silver copper sulfide (AgCuS) [Cmcm, no. 63], (130) slab / the study of adsorption in HSE06 (starting from r2SCAN's structures) / hydrogen adsorption energy calculated with the HSE06 hybrid functional 1.13 eV
Cd2CaTeO6(010) surface [Pc, no. 7] / the study of adsorption in HSE06 (starting from r2SCAN's structures) / hydrogen adsorption energy calculated with the HSE06 hybrid functional -1.72 eV